DFT results

We ran r2SCAN+rVV10 on a surface Ru atom (bonded to 9 Ru, and to O and C of the adsorbate; level with the adsorbate-free surface's top heavy atom; one of 3 alike) beside intact adsorbed tricarbonyl(1,3-cyclohexadiene)ruthenium on bare Ru(0001) surface (coverage 0.99 per nm²) (remark: at best metastable, as a reacted form is lower) and found that its smallest bonded Ru–Ru distance is 2.55 Å, its longest Ru–Ru bond length is 2.77 Å, its interatomic distance of the Ru-O bond (substrate to adsorbate) is 2.13 Å and its interatomic distance of the Ru-C bond (substrate to adsorbate) is 2.13 Å.